DFT results

When gaseous Ti(NMe2)3(O2CH)⁺ (doublet, cation of: tris(dimethylamido)(formato)titanium) is calculated with ωB97X-D3(BJ), the distance from the Ti centre to the nearest ligand N atom is 1.820 Å, the maximum centre-to-ligand Ti–N distance is 2.121 Å, the centre-to-ligand Ti–O distance is 2.075 Å, the smallest ∠(N–Ti–N) is 92 degrees, the θ_max(N–Ti–N) is 114 degrees and the narrowest N–Ti–O angle is 85 degrees.

When gaseous Ti(NEt2)4 (name: tetrakis(diethylamido)titanium) is calculated with ωB97X-D3(BJ), the distance from the Ti centre to the nearest ligand N atom is 1.895 Å, the maximum centre-to-ligand Ti–N distance is 1.913 Å, the smallest ∠(N–Ti–N) is 107 degrees and the θ_max(N–Ti–N) is 113 degrees.